{"compound": "TiAs", "space_group": "Cmcm", "method": "DFT (PBEsol)", "cell volume per atom [Å³/atom]": 17}
{"compound": "Hf2MnIr2PtAl2", "space_group": "P-4m2", "method": "SevenNet-0 (machine-learned potential)", "cell volume per atom [Å³/atom]": 16}
{"compound": "LuZnPO", "space_group": "C2/m", "method": "MACE-MPA-0+D3(BJ) (machine-learned potential)", "cell volume per atom [Å³/atom]": 16}
{"compound": "TbHO2", "space_group": "P2_1/m", "method": "PET-OMat-S (machine-learned potential)", "cell volume per atom [Å³/atom]": 11}
{"compound": "Hf2PtS3Se3", "space_group": "Cm", "method": "rVV10", "cell volume per atom [Å³/atom]": 23}
{"compound": "In3Ga3NP4As", "space_group": "P1", "method": "DFT (r2SCAN)", "cell volume per atom [Å³/atom]": 21}
{"compound": "WPt", "space_group": "Pmma", "method": "DFT (PBEsol)", "cell volume per atom [Å³/atom]": 15}
{"compound": "Zr3Ta3Si2Ge", "space_group": "P-62m", "method": "PET-OMAD-S (machine-learned potential)", "cell volume per atom [Å³/atom]": 18}
{"compound": "Au3In4Sn2", "space_group": "I-4m2", "method": "DFT (PBEsol)", "cell volume per atom [Å³/atom]": 24}
{"compound": "Ca2OS", "space_group": "Pmmn", "method": "hybrid DFT (HSE06)", "cell volume per atom [Å³/atom]": 19}
{"compound": "In2AlTeSe2", "space_group": "Cm", "method": "HSE06+D3", "cell volume per atom [Å³/atom]": 31}
{"compound": "AgZnPS2O2", "space_group": "C2", "method": "WC", "cell volume per atom [Å³/atom]": 17}
{"compound": "Ni8CuRhAl10", "space_group": "I4/mmm", "method": "MACE-MPA-0 (machine-learned potential)", "cell volume per atom [Å³/atom]": 12}
{"compound": "RuCo3Ni3", "space_group": "I4mm", "method": "DFT (r2SCAN)", "cell volume per atom [Å³/atom]": 11}
{"compound": "Sc6Te4S", "space_group": "C2/m", "method": "PET-OMat-S (machine-learned potential)", "cell volume per atom [Å³/atom]": 25}
{"compound": "chalcopyrite MgSiAs2", "method": "DFT (r2SCAN)", "cell volume per atom [Å³/atom]": 23}